Computed values

We ran HSE06@PBE on willemite-II Si3N4 [I-43d] (+1.5% uniaxial strain along [001]) and found that its calculated bandgap energy is 5.50 eV. In the lab, unstrained Si3N4 (γ, spinel, Fd-3m) shows a band gap of 5.05 eV.